Calculated properties

OFR2 predicts that CeNi (Cmcm) has a near-Fermi-level density of states (DOS, window half-width ≈ 0.2 eV) of 2.181 states/eV per atom and an average vF of 1.638 10⁵ m/s.